Simulation summary

Pb5Hg2S6Se [Imm2, No. 44] (in the Cd5Hg2S6Se lattice) was studied in PBEsol, where its electronic density of states near the Fermi level (within about 0.4 eV) equals 0.186 states/eV per atom. Ge3C [Imm2, No. 44] was studied in GFN1-xTB (tight binding), where its electronic density of states near the Fermi level (within about 0.4 eV) equals 0.069 states/eV per atom, its G_VRH equals 50.05 GPa, its Hill-averaged Young's modulus equals 128.3 GPa, its highest phonon frequency at q = 0 for the cell used in the calculation equals 517.9 cm-1, its mixing energy relative to Ge and C in the P63/mmc structure equals 699.3 meV atom⁻¹ and its ν (Hill average) equals 0.282.